Task: estimate the PET-OMAD-S (machine-learned potential) result for Hg2Mg2SSe3 (P3m1, no. 156).
Answer: lowest optical phonon at the zone centre (negative if imaginary) 17.75 cm⁻¹